Task: estimate the r²SCAN result for the (010) surface of ZrAlSi in Cmcm.
Answer: γ_surf 1.2 J m⁻²

Q: What does HSEsol give for Pb16PdZr3Ti12O48 in Pm?
A: The net magnetic moment μ is 0.0 μB per atom.